{"compound": "SnS-type SnGeSe2 monolayer, GeSe side up and SnSe side down", "system": "in a form that is relaxed from a start with the two planes slid opposite ways, and the metals close together between the chalcogens, on the polar form's lattice", "method": "DFT (LDA)", "remark": "not checked against measurements", "relative energy E_rel with the polar configuration as reference [meV per 4-atom cell]": 169.49}
{"compound": "an SnS-type monolayer of PbGeTe2 (Ge and Te above, Pb and Te below)", "system": "in a form with the polar displacement turned along the zigzag axis, on the polar form's lattice", "method": "DFT (r2SCAN)", "remark": "not checked against measurements", "relative energy E_rel with the polar configuration as reference [meV per 4-atom cell]": 123.08}